Calculations on AgAl(SeO4)2 (space group C2/m) with DFT-r2SCAN yield an atomic volume of 13.0 A^3/atom.

Calculations on PbO (space group P4/nmm) with DFT-r2SCAN yield a density of 8.74 g/cc, an energy relative to competing phases of -196 meV atom⁻¹ and a cohesive energy of 4.08 eV per atom. As measured, it has a density of 9.35 g/cm³ (litharge (tetragonal)) and a cohesive energy of 3.4214 eV per atom (red, 0 K).

Calculations on Na3ScO2(N3)2 (space group C2/m) with DFT-r2SCAN (remark: without LO-TO splitting) yield a maximum zone-center phonon frequency (no LO-TO splitting) of 2321 cm^-1.

With DFT-r2SCAN, we obtain for K2NiF4 (space group I4/mmm) a density of 3.39 g/cc, an energy relative to competing phases of -7 meV atom⁻¹ and a cohesive energy of 4.15 eV per atom.

Calculations on CsMnCl2F (space group R3m) with r2SCAN+rVV10 yield a magnetic moment of 0.00 μB per atom.

With DFT-r2SCAN, we obtain for Zr4AlSi (space group P4/mcc) a density of 5.76 g/cc, an energy relative to competing phases of 24 meV atom⁻¹, a cohesive energy of 5.76 eV per atom and a DOS at E_F of 0.73 per eV per atom.

Calculations on LiF (space group P-6m2) with DFT-r2SCAN yield a density of 2.71 g/cc, an energy relative to competing phases of 19 meV atom⁻¹ and a cohesive energy of 4.38 eV per atom. When LiF (NaCl structure, Fm-3m) is measured, the cohesive energy is 4.26 eV per atom. When LiF (rock-salt, Fm-3m) is measured, the density is 2.6 g/cm³.

With r2SCAN+U, we obtain for Cs2MoF6 (space group P-3m1) a heat of formation of -3.01 eV per atom.

With DFT-r2SCAN, we obtain for MgIrAl (space group Fdd2) an atomic volume of 14.8 A^3/atom.

Calculations on Li2CuAs (space group P63/mmc) with DFT-r2SCAN yield an atomic volume of 15.5 A^3/atom.

Calculations on KAs4O6(N3) (space group P6/mmm) with r2SCAN+rVV10 yield an atomic volume of 15.6 A^3/atom.

Calculations on Zr2Ta3B3N2 (space group Cmcm) with DFT-PBE yield an atomic volume of 11.7 A^3/atom.